Computed values

r2SCAN gives the point defect Zr_Ta in hexagonal Ta₂W₂MoN₅ [P-6m2, No. 187] (sublattice concentration 1/8) a lattice parameter a of 2.904 Å and a ⟨dNN⟩ (dopant site, 6-fold coordination) of 2.267 Å.

r2SCAN gives tetragonal Rh₃Ga [I4/mmm, No. 139] a lattice parameter a of 3.853 Å, a lattice constant c of 7.427 Å, a ρ_calc of 11.40 g/cm3, a mean nearest-neighbour (NN) spacing of 2.676 Å and a minimum interatomic distance of 2.676 Å.